First-principles data

| crystal | case | method | remark | ΔETS (vs. separated reactants) [eV] | Ea from the adsorbed state [eV] |
|---|---|---|---|---|---|
| clean (0001) facet of Ru | reaction HfCl4 → HfCl4* (between the inhibitors) at a full inhibitor layer of butyltrihydroxysilane (bound by Si(nBu)(OH)3 → SiC4H11O3* + ½ H2; 5.1 per nm²), less one molecule per cell,, 1.57 nm² cell | rev-vdW-DF2//r2SCAN+rVV10 | not checked against measurements; the reference layer relaxed to a lower form; the top may be a constrained point on the way into the layer | 0.59 | 0.94 |